Calculated properties

Within PBEsol on HSE06 geometries, a gallium–calcium defect pair (Ga_Al–Ca_Al) in 2H-AlN (charge 0, spin 1/2, about C1 symmetry, nucleus: Ga with 4 N at 1.91 to 1.95 Å, part of the defect, 1.95 Å from the atom with the most spin) (remark: the isotropic part lacks core polarization) is found to have a gallium-69 contact hyperfine constant of -67.3 MHz and a Ga-69 dipolar hyperfine constant A_dip (A∥ = A_iso + 2A_dip) of 3.32 MHz.
a regular O atom near the interface of GeO2 on Ge(001) (0.8 Å into the Ge from interface 2, total charge +1, reaction: H in a bond of the channel → H on the interface's O) was studied in r²SCAN (remark: one path at one site in one model; not checked against measurements), where its activation energy of the forward reaction equals 1.15 eV, its activation energy of the reverse reaction equals 2.14 eV and its energy of the final state relative to the initial state equals -0.99 eV.
Within HSE, a vacancy–phosphorus defect pair (V_Si–P_Si) in α-quartz SiO₂ (global-minimum configuration found for each charge state) (remark: depends on the cell's size; not checked against measurements) is found to have a transition level ε(+/0) measured from the VBM of 2.58 eV, a pressure coefficient of ε(+1/0) − E_V of 92 meV/GPa and a d[E_C − ε(+1/0)]/dP of 13 meV/GPa.
Within rev-vdW-DF2, the band of the N-C stretch of CH3 bonded to N (mixed with the C-C stretch of CH3 bonded to C; the lower in wavenumber of 2 such; 3 modes per cell) at the reacting site after the step Hf(NEtMe)4 → Hf(NEtMe)3* + NEtMe* on adsorbate-free Si(100) with tilted dimers in a p(2×2) arrangement (1.2 nm² supercell) (remark: the product may have lower forms) is found to have an avg. bond length (stretching bonds) of 1.468 Å.